First-principles data

r²SCAN+rVV10 gives C_i in galena (lead monosulfide) in No. 225 a minimum C–S interatomic distance in charge state +4 of 1.73 Å and a minimum C–S interatomic distance in charge state -1 of 1.70 Å.